First-principles data

| compound | symmetry | functional | bulk modulus B_0 [GPa] | expt. |
|---|---|---|---|---|
| Co2Te3 | No. 163 | r²SCAN+rVV10 | 72 | - |
| FeGaMnNi3O8 | No. 160 | r²SCAN+U | 200 | - |
| Mn7O8Sr | No. 156 | r²SCAN+U | 107 | - |
| C3Mo2V2 | No. 12 | DFT-r2SCAN | 254 | - |
| GeLiMn2 | No. 225 | DFT-r2SCAN | 67 | - |
| LiVTe2 | C2/m | DFT-r2SCAN | 42 | - |
| Co3Ni4Pt | No. 47 | DFT-r2SCAN | 217 | - |
| alpha-MoSi2 | - | DFT-r2SCAN | 220 | bulk modulus 191.8 GPa (tetragonal, sample density 5.991 g/cm3, about 96% dense) |
| Fe6SbSn | No. 187 | DFT-r2SCAN | 117 | - |
| Sc2Be2C2S | P63/mmc | DFT-r2SCAN | 153 | - |
| NbV6W2 | No. 164 | DFT-r2SCAN | 183 | - |
| InSnAs | P-3m1 | r²SCAN+rVV10 | 50 | - |